When a substitutional Se impurity at the As site (Se_As) (next to 4 Ga) in InGaAsSb (space group P-4m2) (1 in 8) is calculated with PET-OMAD-S (machine-learned potential), the substitution energy E_sub is -0.33 eV.

We ran r²SCAN on MgCd3ZnTe5 (space group R3m) and found that its V/N is 33.6 Å³ per atom.

We ran r²SCAN on a (110)-oriented MgScZrIr surface (space group F-43m) (18.8 Å film) and found that its average nearest-neighbor distance ⟨dNN⟩ is 2.731 angstrom, its vertical distance between the film's topmost and bottommost nuclei is 19.62 angstrom and its minimum nearest-neighbour distance is 2.592 angstrom.

We ran r2SCAN+SOC on Y6Pd3In22Sn2 (space group P2) (far pair) and found that its electronic DOS in a window of about ±0.4 eV centered on the Fermi energy is 0.376 states/eV per atom.

We ran HSE06 on Hg substituting for Al (site 1 of 2) in Nb12MoAl3 (space group Pmmm) (1 in 6) and found that its electronic DOS in a window of about ±0.4 eV centered on the Fermi energy is 0.736 states/eV per atom.

When neutral antisite In on the La sublattice (In_La) (10-fold site) in La4Zn2In (space group R-3m) (28-atom cell) is calculated with HSE06, the electronic DOS in a window of about ±0.4 eV centered on the Fermi energy is 0.711 states/eV per atom.

We ran GGA-PBEsol on the (001) surface of Ta2W (space group I4/mmm) (9.8 Å film) and found that its surface energy per unit area is 3.02 J/m2.

We ran r²SCAN on a substitutional Bi impurity at the Si site (Bi_Si) in Li4Pt3Si (space group R32) (1 in 4) and found that its a-axis length is 7.027 angstrom, its unit-cell parameter c is 16.52 angstrom, its mean dopant–neighbour distance over the 10 closest atoms is 2.769 angstrom and its relative change in volume per atom is 4.308 %.

We ran MS-PBEl on the (101) surface of BaIn2Te4 (space group P4/nbm) (13.6 Å film) (remark: doubtful: it includes the strain energy of another functional's geometry) and found that its surface energy per unit area is 0.34 J/m2.

We ran r²SCAN on a (010)-oriented Au3InSbBi surface (space group P21/m) (8.2 Å film) and found that its electronic DOS in a window of about ±0.2 eV centered on the Fermi energy is 0.314 states/eV per atom.

We ran HISS on a film with its surfaces parallel to the (100) planes of Sc4Ga2O (about 8 Å thick (on the ordered crystal's own axes), with Al for the outermost Sc) and found that its electron work function is 3.73 eV.

We ran LDA on a (100)-oriented ZnAlNO surface (space group Pca21) (11.0 Å film) and found that its calculated Eg is 1.73 eV.